Simulation summary

N on O's site near the interface of SiO2 on the polar faces of GaN (6.0 Å into the amorphous SiO2 from interface 2, the N face, (000-1), of GaN against SiO2, at a site bonded to 2 Si) was studied in r2SCAN meta-GGA (remark: one site in one model; a lower electronic state wasn't relaxed; includes a wider rearrangement of the stack; not converged with the cell's size; the same calculation in HSE06 missed its lab check), where its Fermi level position above the GaN VBM where the stable charge state changes between +3 and +2 equals 0.18 eV.
Within HSE06 hybrid DFT, a Ga vacancy near the interface of pseudomorphic Al0.25Ga0.75N on GaN(0001) (4.2 Å into the Al0.25Ga0.75N from interface 1, the Ga face, (0001), of GaN against Al0.25Ga0.75N) (remark: one site in one model; a metastable level; the defect moves or rebonds away from this site; a broken-symmetry spin state; this method missed its lab check) is found to have a Fermi level position above the GaN VBM where the stable charge state changes between +2 and +1 of 0.67 eV.
Within HSE06 hybrid DFT, an O vacancy with added 2 H near the interface of HfO2 on GaN(0001) (0.8 Å into the amorphous HfO2 from interface 1, the Ga face, (0001), of GaN against HfO2) (remark: one site in one model; the passivant doesn't stay bonded at the defect; includes a wider rearrangement of the stack; this method missed its lab check) is found to have a Fermi level position above the GaN VBM where the stable charge state changes between +4 and +2 of 1.11 eV.
S on N's site with added H near the interface of Al2O3 on GaN(0001) (4.1 Å from the Al$_2$O$_3$/Ga-face GaN(0001) interface (interface 1), on the GaN side) was studied in r2SCAN meta-GGA (remark: one site in one model; a metastable level in HSE06; the same calculation in HSE06 missed its lab check), where its Fermi level position above the GaN VBM where the stable charge state changes between +1 and 0 equals 1.06 eV.
Within HSE06 hybrid DFT, an N vacancy with added F near the interface of Si$_3$N$_4$ on the polar faces of GaN (GaN(0001)/a-Si$_3$N$_4$, Ga face, interface 1, distance 5.1 Å into a-Si$_3$N$_4$) (remark: one site in one model; includes a wider rearrangement of the stack; this method missed its lab check) is found to have a Fermi level position above the GaN VBM where the stable charge state changes between +2 and 0 of 3.10 eV.
Within HSE06 hybrid DFT, interstitial H near the pseudomorphic Al$_{0.5}$Ga$_{0.5}$N/GaN(0001) interface (0.1 Å into the Al0.5Ga0.5N from interface 2, the N face, (000-1), of GaN against Al0.5Ga0.5N, bonded to 1 Ga + 1 N at charge +1, bonded to 2 Al + 1 Ga at charge -1) (remark: one site in one model; one charge is only metastable; this method missed its lab check) is found to have a Fermi level position above the GaN VBM where the stable charge state changes between +1 and 0 of 3.61 eV, an E$_{CBM}$(GaN) − ε(+1/0) of -0.40 eV, a Fermi level position above the Al$_{0.5}$Ga$_{0.5}$N VBM where the stable charge state changes between +1 and 0 of 3.96 eV and an E$_{CBM}$(Al$_{0.5}$Ga$_{0.5}$N) − ε(+1/0) of 0.19 eV.
Within HSE06 hybrid DFT, a near-interface V_Ga at Al$_2$SiO$_5$/GaN(0001) (6.1-Å depth in GaN relative to interface 1, (0001) (Ga-polar) GaN face adjoining Al$_2$SiO$_5$, bonded to 4 N atoms) (remark: one site in one model; a metastable level; the defect moves or rebonds away from this site; not converged with the cell's size; this method missed its lab check) is found to have a Fermi level position above the GaN VBM where the stable charge state changes between +3 and +2 of 1.05 eV, an E$_{CBM}$(GaN) − ε(+3/+2) of 2.16 eV, a +3/+2 trap level above the valence band edge of amorphous Al$_2$SiO$_5$ of 1.84 eV and an E$_C$ − E$_t$ (+3/+2, a-Al$_2$SiO$_5$) of 3.88 eV.